crystal & space group & case & theory & average lattice thermal conductivity at 300 K (r2SCAN) [W/mK] & κ_lat along the lowest-conductivity axis (T = 300 K, BTE, r²SCAN) [W/mK] & ratio of maximum to minimum directional lattice thermal conductivity at 300 K from the Boltzmann transport equation with the r2SCAN functional & mean fractional phonon linewidth at T = 300 K from r²SCAN Boltzmann transport calculations [%] & coherence fraction κC/(κP + κC) at 300 K from r2SCAN BTE calculations [%] & observed \\
\hline
YLF (LiYF4) & I41/a, No. 88 & temperature: 300 & Boltzmann equation in r²SCAN & 5.6 & 5.08 & 1.33 & 2.10 & 9.00 & thermal conductivity = 6 W/(m K) (laser rod material) \\